atomic O adsorbed on fluorinated bixbyite In2O3(111), with 3.4 bridging F per nm², coverage 0.56 per nm² by r²SCAN+rVV10 (remark: a bond of the surface opens) => shortest bond from adsorbate O to surface In 2.12 Å, shortest bond from adsorbate O to surface O 1.50 Å